HSE06-D3(BJ)//r2SCAN+rVV10 run on amorphous SiO2 with 4.1 OH per nm², reaction [C6H4N3]* + HfCp(NMe2)3 → NMe2* + [C6H4N3]Hf(C5H5)(NMe2)2 (HfCp(NMe2)3 = (cyclopentadienyl)tris(dimethylamido)hafnium) at a full inhibitor layer of benzotriazole (bound by benzotriazole + OH* → C6H4N3* + H2O; 2.1 per nm²), 1.45 nm² cell (remark: not checked against measurements; an unconfirmed saddle; one patch of a glass that a learned potential made; the slab has a lower form) finished: transition-state energy (relative to the separated reactants) = 0.15 eV, activation barrier (from the adsorbed state) = 1.23 eV